Q: What does transition-state theory on rev-vdW-DF2//r2SCAN+rVV10 give for (cyclopentadienyl)tris(dimethylamido)hafnium adsorbed on a full inhibitor layer of pyridine (bound by pyridine → C5H4N* + ½ H2; 4.7 per nm²), less one molecule per cell, on bare W(110) surface (A = 1.48 nm², P = 10 Pa) (remark: not checked against measurements; with estimated vibrations)?
A: The log10 of the equilibrium site occupancy (fraction of sites) by the intact molecule at 250 °C, neglecting reactions is -6.9.

Q: What does transition-state theory on ωB97M-V//r2SCAN+rVV10 give for tricarbonyl(trimethylenemethane)ruthenium adsorbed on a full inhibitor layer of trimethoxy(propyl)silane (bound by Si(nPr)(OMe)3 + H* → SiC5H13O2* + CH4O; 2.8 per nm²) on amorphous SiO2 with 4.1 OH per 100 Å² of surface (A = 1.45 nm², P = 10 Pa) (remark: not checked against measurements; one patch of a glass that a learned potential made; the slab has a lower form; with estimated vibrations)?
A: The log10 of the equilibrium site occupancy (fraction of sites) by the intact molecule at 250 °C, neglecting reactions is -9.6.

Task: estimate the transition-state theory on rev-vdW-DF2//r2SCAN+rVV10 result for H2 adsorbed on a full inhibitor layer of aniline (bound by aniline → C6H6N* + ½ H2; 1.9 per nm²) on bare Ru(0001) (1.57 nm² cell, gas at 10 Pa) (remark: r2SCAN+rVV10 missed its lab check on layers' densities and losses).
Answer: log10 of the equilibrium site occupancy (fraction of sites) by the intact molecule at 250 °C, neglecting reactions -6.7

Task: estimate the transition-state theory on ωB97M-V//r2SCAN+rVV10 result for bis(ethylcyclopentadienyl)ruthenium adsorbed on a full inhibitor layer of ethanol (bound by EtOH + OH* → C2H5O* + H2O; 5.9 per nm²) on amorphous HfO2 with 6.7 OH per 100 Å² of surface (A = 1.19 nm², P = 10 Pa) (remark: not checked against measurements; one patch of a glass that a learned potential made; with estimated vibrations).
Answer: log10 of the equilibrium site occupancy (fraction of sites) by the intact molecule at 250 °C, neglecting reactions -6.4

Task: estimate the transition-state theory on ωB97M-V//r2SCAN+rVV10 result for tetrakis(dimethylamido)hafnium adsorbed on a full inhibitor layer of HCOOH (bound by HCOOH + NH2* → CHO2* + NH3; 4.3 per nm²), less one molecule per cell, on amorphous Si3N4 film surface with NH2 and NH site densities of 4.3 and 4.3 nm⁻², respectively (A = 1.16 nm², P = 10 Pa) (remark: not checked against measurements; one patch of a glass that a learned potential made; the slab has a lower form; with estimated vibrations).
Answer: log10 of the equilibrium site occupancy (fraction of sites) by the intact molecule at 250 °C, neglecting reactions -7.4

Q: What does transition-state theory on optB88-vdW//r2SCAN+rVV10 give for bis(ethylcyclopentadienyl)ruthenium adsorbed on a full inhibitor layer of aniline (bound by aniline → C6H6N* + ½ H2; 4.5 per nm²) on clean (100)-oriented TiN surface (A = 1.78 nm², P = 10 Pa) (remark: not checked against measurements; with estimated vibrations)?
A: The log10 of the equilibrium site occupancy (fraction of sites) by the intact molecule at 250 °C, neglecting reactions is -8.4.

Q: What does transition-state theory on HSE06-D3(BJ)//r2SCAN+rVV10 give for Mo(CO)6 adsorbed on a full inhibitor layer of ethanol (bound by EtOH + OH* → C2H5O* + H2O; 5.4 per nm²) on amorphous Al2O3 with 7.2 OH per nm² (1.11 nm² cell, gas at 10 Pa) (remark: not checked against measurements; one patch of a glass that a learned potential made; the slab has a lower form; with estimated vibrations)?
A: The log10 of the equilibrium site occupancy (fraction of sites) by the intact molecule at 250 °C, neglecting reactions is -7.6.

Q: What does transition-state theory on rev-vdW-DF2//r2SCAN+rVV10 give for MoCl5 adsorbed on a full inhibitor layer of bis(dimethylamino)dimethylsilane (bound by SiMe2(NMe2)2 + H* → SiC4H12N* + C2H7N; 2.0 per nm²) on amorphous TiO2 with 4.1 OH per nm² (1.46 nm² cell, gas at 10 Pa) (remark: not checked against measurements; one patch of a glass that a learned potential made; the adsorbed precursor is ionized, so this holds only at about one per cell; with estimated vibrations)?
A: The log10 of the equilibrium site occupancy (fraction of sites) by the intact molecule at 400 °C, neglecting reactions is -8.0.

Task: estimate the transition-state theory on rev-vdW-DF2//r2SCAN+rVV10 result for HfCl4 adsorbed on a full inhibitor layer of methanethiol (bound by MeSH → CH3S* + ½ H2; 6.1 per nm²), less one molecule per cell, on bare Cu(111) surface (A = 1.48 nm², P = 10 Pa) (remark: not checked against measurements; the inhibitors move aside, over an unknown barrier; with estimated vibrations).
Answer: log10 of the equilibrium site occupancy (fraction of sites) by the intact molecule at 250 °C, neglecting reactions 0.0

Q: What does transition-state theory on optB88-vdW//r2SCAN+rVV10 give for tetraisopropoxohafnium adsorbed on bare Mo(110) surface (A = 1.54 nm², P = 10 Pa) (remark: not checked against measurements)?
A: The log10 of the equilibrium site occupancy (fraction of sites) by the intact molecule at 250 °C, neglecting reactions is 0.0.